TlScMo2O8 (space group P-3m1) by a photodiode's simulation (drift-diffusion, with HSE06's gap and AMSET on r2SCAN's bands) -> PD bandwidth 0.28 GHz, bandwidth-efficiency product 0.28 GHz, photodiode saturation current density 25.0 A/cm², photodiode quantum efficiency (QE) at 193 nm 100 %
Bi4Se3S3 (space group Pmc21) by a photodiode's simulation (drift-diffusion, with HSE06's gap and carriers and r2SCAN+rVV10's spectrum) -> PD bandwidth 4.65 GHz, bandwidth-efficiency product 1.62 GHz, photodiode saturation current density 8810.6 A/cm², photodiode quantum efficiency (QE) at 940 nm 35 %
FePSe (space group P21/c) by a photodiode's simulation (drift-diffusion, with HSE06's gap and carriers and r2SCAN's spectrum) -> PD bandwidth 11.43 GHz, bandwidth-efficiency product 11.43 GHz, photodiode saturation current density 4056.3 A/cm²
BaCa2MgSi2O8 (space group P-3) by a photodiode's simulation (drift-diffusion, with HSE06's gap and AMSET on r2SCAN's bands) (remark: for evenly absorbed light, since the calculation absorbs none) -> PD bandwidth 0.17 GHz, photodiode saturation current density 68.3 A/cm²
RhSbS (space group P213) by a photodiode's simulation (drift-diffusion, with HSE06's gap and carriers and r2SCAN+rVV10's spectrum) (remark: for evenly absorbed light, since the calculation absorbs none) -> PD bandwidth 2.51 GHz, photodiode saturation current density 666.0 A/cm²
GeSi7 (space group P-43m), wavelength: 940, thickness: 800, diameter: 10, bias: 2.8, gap: HSE06, bands: hse06, shift: 0.29 by a photodiode's simulation (drift-diffusion from r2SCAN and HSE06, with an input set by hand) (remark: with an input set by hand) -> PD bandwidth 94.23 GHz, photodiode quantum efficiency (QE) at 940 nm 7 %, bandwidth-efficiency product 6.57 GHz, photodiode saturation current density 43490.7 A/cm²
PrSeBr (space group P21/c) by a photodiode's simulation (drift-diffusion, with HSE06's gap and AMSET on r2SCAN's bands) -> PD bandwidth 0.76 GHz, bandwidth-efficiency product 0.76 GHz, photodiode saturation current density 56.4 A/cm², photodiode quantum efficiency (QE) at 355 nm 100 %
Sr3SbBr3 (space group Pm-3m) by a photodiode's simulation (drift-diffusion, with HSE06's gap and AMSET on r2SCAN's bands) -> PD bandwidth 1.48 GHz, bandwidth-efficiency product 1.48 GHz, photodiode saturation current density 84.7 A/cm², photodiode quantum efficiency (QE) at 355 nm 100 %